Simulation summary

compound, space group, theory, result
CuMnWS₄, No. 112, r²SCAN, maximum local magnetic moment 3.78 Bohr magnetons; magnetization 0.00 T; energy by which FM order is favored over the best competing order -10 meV per magnetic atom
Mg₃Co₅B₂, No. 55, r²SCAN, heat of formation -0.04 eV per atom
HfTa₂O₆, No. 136, r²SCAN, net spin moment 0.00 μB per atom
RbNaCu6S4, Cmcm, r²SCAN, heat of formation -0.54 eV per atom
Ca₂YNbO₆, No. 146, r2SCANh, theoretical lowest direct bandgap 5.33 eV; density ρ 4.44 g/cc
Lu₄Co₃, No. 220, r²SCAN, heat of formation 0.06 eV per atom
CaPtAu₄, No. 186, r²SCAN, heat of formation -0.41 eV per atom
magnesium ditelluride, No. 58, HSE, theoretical band gap Eg 1.44 eV
CeMg₆Zn₃, No. 191, r²SCAN, volume 21.3 Å3/atom
Lu₂FeO₄, No. 141, r2SCAN+U, heat of formation -3.11 eV per atom
ZnIn₂Br₄, No. 132, r2SCAN+rVV10, volume 31.0 Å3/atom
SrMnO₂, No. 63, r2SCAN+rVV10, volume 14.4 Å3/atom
Bi2Be2O5, C2, HSE, theoretical band gap Eg 2.17 eV
LiBe₃BO₅, No. 1, r²SCAN, density ρ 2.97 g/cc; formation energy with respect to competing phases 22 meV per atom; crystal binding energy relative to isolated atoms 6.13 eV per atom
TlAuI₂, No. 84, HSE, volume 55.1 Å3/atom
Ir₂CoSi, No. 62, r²SCAN, volume 13.1 Å3/atom